Relaxed structures from a DFT study of interstitial Be at the threading mixed (a+c) dislocation in GaN (P63mc)

They can include metastable forms and reference structures, such as a clean host or a free molecule. Learned potentials proposed many of the starting structures, and made any amorphous part.

The defect in the dipole's cell (BeGa336N336, charge +2), relaxed in r2SCAN:
673
Lattice="19.2073 -19.3712 2.4399 18.9034 19.3712 -3.2153 0 0 10.3674" pbc="T T T"
N 21.718 9.211 -1.763
N 16.96 11.992 -1.805
N 23.351 11.991 -1.779
N 20.189 11.977 -1.726
N 15.567 14.826 -1.72
N 18.796 14.755 -1.611
N 21.958 14.758 -1.61
Ga 28.039 7.448 -1.516
Ga 13.671 10.148 -1.544
Ga 15.293 7.272 -1.374
Ga 26.455 10.161 -1.372
N 20.659 17.538 -1.395
N 17.487 17.577 -1.376
Ga 15.353 12.934 -1.255
Ga 24.915 7.422 -1.203
Ga 16.907 10.103 -1.241
Ga 23.312 10.154 -1.17
Ga 24.954 12.915 -1.176
Ga 26.614 4.718 -1.138
Ga 18.553 7.34 -1.128
Ga 21.763 7.383 -1.08
Ga 20.133 10.123 -1.125
Ga 18.612 12.889 -1.085
Ga 21.803 12.904 -1.065
Ga 20.331 4.609 -0.915
Ga 23.504 4.648 -0.946
Ga 17.299 15.709 -0.921
Ga 20.427 15.677 -0.896
Ga 28.584 2.095 -0.807
Ga 25.436 1.928 -0.718
Ga 19.134 18.467 -0.666
Ga 35.348 0.982 -0.597
Ga 32.207 1.254 -0.59
Ga 19.129 1.821 -0.633
Ga 22.284 1.868 -0.65
Ga 30.293 -0.498 -0.491
Ga 24.166 -0.877 -0.363
Ga 27.272 -0.755 -0.389
N 32.566 4.777 -0.385
N 7.086 4.654 -0.279
Ga 29.102 -3.389 -0.086
Ga 12.847 0.543 -0.126
Ga 34.169 3.786 -0.108
N 10.355 4.591 -0.11
N 8.867 7.424 -0.07
Ga 9.886 0.847 0.035
Ga 6.743 0.919 0.049
Ga 3.584 0.927 0.07
N 10.535 10.287 0.091
N 12.117 7.353 0.226
Ga 16.769 -3.801 0.301
Ga 5.45 3.704 0.268
Ga 8.656 3.672 0.334
N 29.544 4.803 0.253
N 13.705 4.42 0.398
Ga 7.209 6.482 0.447
N 27.976 7.471 0.424
N 13.754 10.157 0.444
Ga 31.204 -6.37 0.554
Ga 11.923 3.577 0.559
Ga 10.423 6.424 0.639
N 15.338 7.261 0.602
N 26.407 10.184 0.572
N 12.193 -4.775 0.716
Ga 31.181 4.103 0.699
N 24.891 7.417 0.742
N 16.933 10.113 0.731
N 15.437 12.975 0.73
Ga 15.384 -6.59 0.818
N 26.589 4.69 0.804
N 18.57 7.324 0.836
N 20.128 10.131 0.832
N 23.285 10.166 0.78
N 24.906 12.949 0.772
N 10.639 -7.441 0.877
N 17.131 4.498 0.928
Ga 29.601 6.611 0.873
N 21.762 7.372 0.874
Ga 12.063 9.22 0.879
N 18.619 12.921 0.877
N 21.774 12.93 0.889
N 20.36 4.578 1.044
N 23.518 4.622 1.004
Ga 13.665 6.282 1.025
N 17.244 15.733 1.034
N 33.531 -1.604 1.074
N 28.648 2.011 1.142
Ga 28.019 9.275 1.055
N 20.38 15.711 1.058
N 7.555 -7.39 1.237
Ga 13.834 -4.066 1.174
N 25.48 1.882 1.241
Ga 15.33 9.101 1.229
Ga 12.27 -6.586 1.325
N 9.229 -4.666 1.266
N 32.255 1.321 1.35
N 16.006 1.636 1.348
N 19.159 1.778 1.325
N 22.319 1.834 1.307
Ga 26.502 6.534 1.307
Ga 24.888 9.247 1.343
Ga 14.048 11.82 1.289
N 19.084 18.5 1.286
N 30.296 -0.53 1.424
N 35.383 1.053 1.362
Ga 28.187 3.841 1.393
Ga 16.969 6.377 1.418
Ga 18.542 9.178 1.432
Ga 17.043 11.949 1.415
Ga 10.69 -9.242 1.492
N 6.177 -4.608 1.505
Ga 23.376 6.477 1.518
Ga 21.736 9.217 1.468
Ga 20.208 11.964 1.503
Ga 23.366 11.988 1.455
Be 30.39 -4.43 1.579
Ga 33.574 -3.384 1.553
N 11.203 -1.983 1.56
N 21.053 -0.964 1.637
N 24.202 -0.916 1.591
N 27.319 -0.818 1.558
Ga 15.615 3.501 1.596
Ga 20.2 6.441 1.555
Ga 18.805 14.742 1.633
Ga 21.954 14.745 1.625
Ga 15.666 14.783 1.576
N 8.069 -1.846 1.689
N 14.756 -1.36 1.696
N 17.886 -1.058 1.708
Ga 18.813 3.644 1.742
Ga 25.129 3.739 1.669
Ga 9.169 -6.504 1.778
Ga 10.832 -3.821 1.845
N 4.915 -1.829 1.777
Ga 35.214 -0.794 1.815
N 12.829 0.574 1.802
Ga 21.994 3.696 1.76
N 34.14 3.864 1.825
Ga 20.648 17.522 1.837
N 22.97 -3.707 1.902
N 26.123 -3.655 1.911
N 29.173 -3.453 1.859
Ga 32.1 -0.568 1.931
Ga 17.494 17.557 1.858
N 19.837 -3.75 1.994
N 3.609 0.948 2.024
N 6.768 0.946 2.002
N 9.903 0.89 1.986
Ga 23.951 0.958 2.019
Ga 27.137 1.062 1.963
Ga 30.376 1.535 2.03
N 23.074 -14.722 2.127
N 24.771 -6.456 2.123
Ga 7.782 -3.705 2.14
Ga 17.662 0.826 2.096
Ga 20.793 0.909 2.061
N 19.903 -14.723 2.199
N 24.826 -11.965 2.241
N 23.255 -9.229 2.237
N 21.593 -6.49 2.158
N 27.975 -6.362 2.25
N 16.748 -3.883 2.236
Ga 14.649 0.576 2.246
Ga 33.86 2.019 2.153
N 5.476 3.728 2.225
N 21.625 -11.983 2.262
N 20.08 -9.252 2.342
N 26.475 -9.19 2.289
Ga 4.665 -3.688 2.273
Ga 22.678 -1.836 2.349
Ga 25.827 -1.77 2.32
Ga 28.981 -1.605 2.277
N 8.692 3.708 2.296
N 16.782 -14.663 2.391
N 18.469 -11.973 2.426
N 18.453 -6.542 2.351
Ga 19.53 -1.886 2.418
Ga 12.879 -1.406 2.403
Ga 9.716 -0.998 2.387
N 7.235 6.499 2.406
N 30.991 -5.788 2.482
Ga 16.377 -2.038 2.521
Ga 3.38 -0.914 2.514
Ga 6.541 -0.924 2.462
N 11.966 3.607 2.52
N 31.055 3.736 2.51
Ga 19.625 -18.443 2.556
N 16.925 -9.261 2.605
Ga 24.583 -4.583 2.615
N 10.465 6.441 2.604
Ga 21.482 -15.678 2.735
N 15.329 -11.942 2.744
Ga 21.444 -4.626 2.658
Ga 27.77 -4.462 2.698
Ga 11.568 1.704 2.716
Ga 8.394 1.824 2.73
Ga 5.229 1.859 2.722
Ga 23.22 -12.904 2.848
Ga 23.2 -7.376 2.81
Ga 26.386 -7.322 2.849
N 15.326 -6.561 2.756
Ga 18.36 -4.689 2.837
Ga 2.068 1.857 2.754
N 29.542 6.533 2.81
N 12.125 9.206 2.847
Ga 18.341 -15.67 2.851
Ga 20.058 -12.917 2.94
Ga 21.682 -10.156 2.922
Ga 24.859 -10.124 2.889
Ga 20.063 -7.415 2.928
Ga 7.104 4.621 2.941
Ga 32.664 4.676 2.865
Ga 28.076 -10.082 3.017
N 13.779 -9.243 3
N 13.715 -3.772 2.99
N 13.733 6.302 3.003
N 27.969 9.239 2.995
Ga 18.54 -10.165 3.106
Ga 29.615 -7.16 3.084
Ga 10.36 4.535 3.102
Ga 8.847 7.386 3.143
N 13.773 12.032 3.148
Ga 16.934 -12.885 3.176
N 12.199 -11.898 3.191
Ga 16.951 -7.444 3.218
N 15.323 9.157 3.194
N 12.208 -6.526 3.264
Ga 15.301 -4.723 3.314
N 28.094 3.732 3.334
N 26.447 6.482 3.25
N 24.856 9.228 3.289
Ga 10.484 10.198 3.283
Ga 15.404 -10.146 3.436
N 10.633 -9.208 3.432
N 33.352 -3.507 3.41
N 16.985 6.373 3.381
Ga 12.074 7.289 3.433
N 18.539 9.188 3.391
N 21.721 9.21 3.421
N 16.991 11.984 3.373
N 23.353 11.991 3.405
N 15.535 3.523 3.527
Ga 29.689 4.744 3.499
N 20.185 6.422 3.511
N 23.341 6.444 3.468
N 20.195 11.978 3.459
N 15.553 14.827 3.508
Ga 13.827 -12.8 3.587
N 25.069 3.677 3.615
Ga 13.746 4.408 3.637
N 18.774 14.763 3.589
N 21.952 14.76 3.577
Ga 13.831 -7.447 3.658
N 9.106 -6.461 3.721
Ga 31.874 -4.646 3.702
N 18.767 3.619 3.699
N 21.946 3.653 3.713
Ga 28.04 7.447 3.668
Ga 13.686 10.092 3.702
N 10.734 -3.733 3.78
N 35.165 -0.801 3.762
Ga 15.302 7.259 3.824
Ga 26.456 10.161 3.812
N 20.655 17.537 3.792
N 17.483 17.569 3.811
Ga 12.261 -10.108 3.86
N 32.111 -0.596 3.858
N 27.093 0.974 3.923
Ga 12.345 -4.727 3.962
N 17.615 0.788 4.044
N 20.745 0.86 4.014
N 23.902 0.898 3.974
N 30.306 1.344 3.964
Ga 26.617 4.714 4.047
Ga 24.916 7.421 3.981
Ga 16.92 10.096 3.953
Ga 23.313 10.154 4.015
Ga 15.414 12.937 3.981
Ga 24.955 12.916 4.009
Ga 10.708 -7.417 4.122
N 7.712 -3.653 4.085
N 33.853 2.082 4.101
Ga 17.085 4.544 4.147
Ga 18.558 7.336 4.06
Ga 21.766 7.381 4.105
Ga 20.137 10.123 4.061
Ga 18.623 12.892 4.113
Ga 21.806 12.905 4.122
N 4.607 -3.646 4.223
N 28.992 -1.776 4.244
N 14.613 0.551 4.178
Ga 23.51 4.644 4.238
N 22.647 -1.889 4.303
N 25.817 -1.84 4.276
N 12.823 -1.322 4.338
N 9.654 -0.943 4.346
Ga 20.336 4.606 4.27
Ga 17.228 15.706 4.279
Ga 20.41 15.677 4.292
N 19.488 -1.94 4.372
Ga 33.538 -1.655 4.357
N 6.479 -0.876 4.417
Ga 28.597 2.085 4.381
N 19.649 -18.415 4.511
Ga 7.587 -7.387 4.479
Ga 9.263 -4.69 4.511
N 16.377 -2.116 4.471
N 3.324 -0.875 4.467
Ga 22.293 1.864 4.535
Ga 25.453 1.912 4.468
Ga 19.121 18.461 4.519
N 21.414 -4.667 4.609
N 24.606 -4.62 4.573
Ga 35.369 1.001 4.601
Ga 32.21 1.261 4.595
Ga 15.983 1.707 4.574
Ga 19.135 1.819 4.552
N 21.5 -15.655 4.688
Ga 6.178 -4.622 4.743
N 27.909 -4.536 4.678
Ga 30.319 -0.519 4.683
N 11.504 1.794 4.674
N 2.015 1.893 4.706
N 5.182 1.898 4.676
N 8.354 1.875 4.686
N 18.348 -15.634 4.8
N 23.231 -12.887 4.801
N 24.873 -10.118 4.847
N 23.199 -7.389 4.765
N 26.435 -7.338 4.814
N 18.291 -4.745 4.781
Ga 11.152 -2.07 4.795
Ga 24.196 -0.884 4.823
Ga 27.346 -0.811 4.792
N 32.566 4.778 4.799
N 20.052 -12.9 4.888
N 21.672 -10.152 4.872
N 20.026 -7.434 4.875
Ga 8.041 -1.879 4.916
Ga 14.728 -1.283 4.936
Ga 17.869 -0.998 4.932
Ga 21.038 -0.926 4.865
N 7.084 4.647 4.902
N 18.506 -10.166 5.05
N 28.112 -10.096 4.98
Ga 4.895 -1.849 5.007
N 16.903 -12.864 5.116
N 29.753 -7.257 5.059
Ga 22.972 -3.674 5.131
Ga 26.164 -3.62 5.133
Ga 12.849 0.541 5.057
Ga 34.17 3.79 5.076
N 10.356 4.583 5.073
N 8.858 7.398 5.109
N 16.885 -7.477 5.16
N 15.187 -4.816 5.25
Ga 19.834 -3.712 5.228
Ga 9.889 0.846 5.218
Ga 6.746 0.918 5.232
Ga 18.123 -17.486 5.273
Ga 3.59 0.928 5.255
N 10.513 10.2 5.255
Ga 19.96 -14.748 5.434
Ga 23.112 -14.745 5.356
N 15.347 -10.168 5.377
Ga 21.6 -6.463 5.391
Ga 24.774 -6.43 5.352
Ga 29.459 -3.536 5.352
N 29.544 4.803 5.437
N 12.117 7.331 5.408
N 13.753 -12.856 5.526
Ga 21.656 -11.988 5.495
Ga 24.834 -11.974 5.467
Ga 23.261 -9.215 5.466
Ga 26.459 -9.188 5.512
Ga 28.007 -6.377 5.472
N 31.43 -4.428 5.482
Ga 16.775 -3.801 5.484
Ga 5.45 3.701 5.452
Ga 8.657 3.668 5.517
Ga 16.858 -14.703 5.633
Ga 20.106 -9.24 5.578
N 13.755 -7.484 5.598
Ga 18.477 -6.513 5.592
N 13.715 4.414 5.586
Ga 7.204 6.47 5.63
N 27.975 7.472 5.608
Ga 18.52 -11.986 5.666
Ga 11.927 3.574 5.742
N 13.724 10.165 5.654
N 12.197 -10.142 5.799
Ga 16.973 -9.27 5.847
Ga 10.421 6.413 5.822
N 15.332 7.279 5.793
N 26.406 10.185 5.756
N 12.195 -4.775 5.899
Ga 31.181 4.105 5.885
N 24.891 7.417 5.926
N 16.923 10.118 5.915
N 15.387 12.956 5.928
Ga 15.392 -11.977 5.986
Ga 15.386 -6.59 6.001
Ga 31.281 -6.355 5.983
N 26.59 4.689 5.988
N 18.569 7.329 6.021
N 20.122 10.133 6.016
N 23.283 10.167 5.964
N 24.901 12.949 5.957
N 10.64 -7.441 6.06
N 17.129 4.504 6.114
Ga 29.6 6.612 6.057
N 21.762 7.373 6.058
Ga 12.061 9.195 6.063
N 18.586 12.912 6.069
N 21.762 12.929 6.074
Ga 13.837 -9.272 6.244
N 20.36 4.58 6.229
N 23.519 4.622 6.188
Ga 13.669 6.282 6.209
Ga 28.018 9.276 6.239
N 17.145 15.72 6.229
N 20.345 15.706 6.244
N 33.511 -1.673 6.288
N 28.654 2.009 6.329
Ga 13.703 12.035 6.281
Ga 12.267 -11.934 6.434
N 7.556 -7.39 6.421
Ga 13.836 -4.066 6.356
N 25.488 1.876 6.425
Ga 15.291 9.153 6.406
Ga 12.271 -6.585 6.509
N 9.229 -4.666 6.45
N 32.255 1.312 6.534
N 16.007 1.639 6.532
N 19.161 1.78 6.51
N 22.323 1.833 6.491
Ga 26.501 6.533 6.49
Ga 24.886 9.248 6.527
N 19.057 18.492 6.471
Ga 33.187 -3.548 6.561
N 30.301 -0.539 6.602
N 35.375 1.021 6.556
Ga 28.188 3.838 6.577
Ga 16.961 6.389 6.599
Ga 18.528 9.187 6.613
Ga 16.963 11.964 6.595
Ga 23.357 11.989 6.639
Ga 10.69 -9.241 6.676
N 6.175 -4.608 6.69
N 11.204 -1.983 6.744
N 27.346 -0.846 6.736
Ga 20.197 6.444 6.739
Ga 23.375 6.477 6.701
Ga 21.731 9.219 6.651
Ga 20.185 11.968 6.685
Ga 15.457 14.798 6.661
N 21.06 -0.964 6.82
N 24.217 -0.922 6.776
Ga 15.605 3.506 6.773
Ga 18.74 14.741 6.796
Ga 21.932 14.746 6.805
N 8.069 -1.846 6.873
N 14.758 -1.358 6.881
N 17.889 -1.056 6.892
Ga 18.81 3.647 6.925
Ga 21.994 3.696 6.943
Ga 25.131 3.736 6.85
Ga 9.169 -6.504 6.962
Ga 10.833 -3.821 7.029
N 4.914 -1.829 6.962
Ga 35.176 -0.848 7.002
N 12.83 0.574 6.985
N 34.141 3.857 7.008
Ga 17.453 17.542 7.027
Ga 20.629 17.518 7.016
N 22.992 -3.708 7.084
N 26.181 -3.668 7.083
Ga 32.103 -0.583 7.11
Ga 27.145 1.046 7.135
N 18.069 -17.451 7.225
N 19.846 -3.749 7.177
N 3.608 0.947 7.209
N 6.768 0.946 7.186
N 9.903 0.89 7.169
Ga 20.794 0.91 7.244
Ga 23.955 0.954 7.201
Ga 30.378 1.526 7.215
N 23.075 -14.722 7.31
N 21.602 -6.489 7.341
N 24.791 -6.461 7.308
Ga 7.781 -3.705 7.324
N 29.45 -3.562 7.311
Ga 17.662 0.828 7.279
Ga 33.86 2.01 7.333
N 19.906 -14.719 7.383
N 21.626 -11.981 7.445
N 24.824 -11.969 7.424
N 23.256 -9.228 7.419
N 28.034 -6.423 7.431
N 16.753 -3.882 7.419
Ga 14.649 0.578 7.43
N 5.474 3.725 7.409
N 20.081 -9.25 7.525
N 26.473 -9.204 7.472
N 18.456 -6.541 7.534
Ga 4.66 -3.687 7.459
Ga 22.685 -1.837 7.53
Ga 25.843 -1.782 7.501
Ga 29.007 -1.634 7.455
N 8.691 3.707 7.48
N 16.784 -14.66 7.575
N 18.469 -11.971 7.61
Ga 19.534 -1.885 7.601
Ga 12.88 -1.405 7.586
Ga 9.715 -0.998 7.571
Ga 6.54 -0.924 7.647
N 7.228 6.491 7.59
Ga 19.636 -18.438 7.743
Ga 16.379 -2.037 7.704
Ga 3.376 -0.916 7.699
N 11.966 3.607 7.704
N 31.056 3.736 7.693
N 16.926 -9.26 7.788
Ga 21.455 -4.625 7.839
Ga 24.608 -4.585 7.791
Ga 27.817 -4.519 7.844
N 10.461 6.44 7.789
Ga 21.484 -15.676 7.919
N 15.329 -11.94 7.927
N 15.327 -6.56 7.939
N 31.324 -6.329 7.93
Ga 11.568 1.704 7.9
Ga 8.394 1.824 7.914
Ga 2.064 1.854 7.938
Ga 5.227 1.857 7.907
Ga 18.346 -15.664 8.038
Ga 23.218 -12.905 8.031
Ga 23.209 -7.375 7.993
Ga 26.403 -7.336 8.033
Ga 18.365 -4.687 8.02
Ga 32.666 4.673 8.049
N 29.542 6.533 7.994
N 12.103 9.209 8.039
Ga 20.059 -12.915 8.124
Ga 21.682 -10.154 8.105
Ga 24.856 -10.129 8.073
Ga 20.067 -7.413 8.111
Ga 7.102 4.618 8.126
Ga 28.064 -10.12 8.197
N 13.779 -9.242 8.183
N 13.716 -3.771 8.173
N 13.727 6.306 8.187
N 27.968 9.239 8.179
Ga 18.541 -10.163 8.29
Ga 29.624 -7.302 8.29
Ga 10.359 4.535 8.286
Ga 8.838 7.377 8.329
N 13.698 12.079 8.281
Ga 16.935 -12.883 8.359
N 12.199 -11.897 8.375
Ga 16.953 -7.442 8.402
N 12.208 -6.525 8.448
N 26.446 6.485 8.434
N 15.306 9.175 8.377
Ga 15.303 -4.721 8.497
Ga 31.229 -4.423 8.513
N 33.065 -3.582 8.51
N 28.092 3.74 8.516
N 24.855 9.229 8.473
Ga 10.448 10.176 8.486
Ga 15.405 -10.144 8.62
N 10.633 -9.207 8.616
N 16.978 6.381 8.563
Ga 12.071 7.295 8.619
N 18.53 9.194 8.575
N 15.529 3.526 8.707
Ga 29.69 4.745 8.682
N 20.181 6.426 8.694
N 23.338 6.447 8.651
Ga 13.827 -12.799 8.771
Ga 13.831 -7.446 8.842
N 25.063 3.685 8.796
Ga 13.741 4.411 8.818
N 9.104 -6.46 8.905
N 35.109 -0.833 8.948
N 18.762 3.622 8.882
N 21.941 3.656 8.896
Ga 12.261 -10.107 9.044
N 10.732 -3.733 8.964
N 32.074 -0.593 9.046
Ga 12.345 -4.726 9.146
N 27.067 0.999 9.095
N 30.294 1.355 9.15
N 17.61 0.79 9.227
N 20.737 0.863 9.196
N 23.889 0.904 9.156
Ga 10.707 -7.416 9.305
N 7.707 -3.653 9.269
N 33.844 2.08 9.282
Ga 17.079 4.548 9.325
N 4.594 -3.647 9.408
N 28.897 -1.666 9.393
N 14.609 0.553 9.362
N 22.624 -1.889 9.483
N 25.778 -1.834 9.457
Ga 33.453 -1.746 9.465
N 12.82 -1.32 9.521
N 9.651 -0.942 9.53
N 19.477 -1.94 9.555
N 6.474 -0.876 9.601
N 19.647 -18.42 9.697
Ga 7.584 -7.386 9.662
Ga 9.26 -4.69 9.695
N 24.538 -4.629 9.746
N 16.372 -2.115 9.654
N 3.312 -0.877 9.651
N 21.387 -4.671 9.789
N 27.696 -4.571 9.786
Ga 15.979 1.711 9.755
N 21.498 -15.658 9.872
N 23.18 -7.397 9.946
Ga 6.169 -4.621 9.926
N 11.501 1.796 9.858
N 2.008 1.89 9.89
N 5.179 1.898 9.861
N 8.351 1.877 9.87
N 18.345 -15.644 9.985
N 23.227 -12.891 9.985
N 24.862 -10.126 10.03
N 26.395 -7.353 9.994
N 18.28 -4.748 9.963
Ga 11.15 -2.07 9.979
Ga 21.024 -0.923 10.048
N 20.049 -12.904 10.072
N 21.666 -10.156 10.055
N 20.017 -7.438 10.058
Ga 8.037 -1.878 10.1
Ga 14.724 -1.282 10.119
Ga 17.862 -0.997 10.115
N 18.503 -10.168 10.234
N 28.088 -10.119 10.166
Ga 4.887 -1.849 10.19
N 16.902 -12.868 10.3
N 16.881 -7.479 10.344
N 29.631 -7.334 10.255
Ga 22.934 -3.674 10.315
Ga 26.064 -3.622 10.316
N 15.182 -4.817 10.433
N 30.872 -4.469 10.391
Ga 19.819 -3.711 10.412
Ga 18.114 -17.499 10.457
Ga 23.11 -14.748 10.54
Ga 24.746 -6.434 10.532
Ga 19.957 -14.753 10.618
N 15.345 -10.17 10.561
Ga 21.588 -6.465 10.574
N 13.754 -12.858 10.71
Ga 21.652 -11.992 10.679
Ga 24.829 -11.978 10.65
Ga 23.253 -9.22 10.65
Ga 26.446 -9.196 10.694
Ga 27.938 -6.367 10.65
Ga 16.857 -14.708 10.816
Ga 18.518 -11.989 10.849
Ga 20.102 -9.242 10.762
N 13.754 -7.485 10.781
Ga 18.472 -6.514 10.776
N 12.197 -10.143 10.982
Ga 16.971 -9.272 11.031
Ga 15.392 -11.978 11.17
Ga 13.836 -9.273 11.428
Ga 12.268 -11.935 11.618
N 18.055 -17.461 12.408
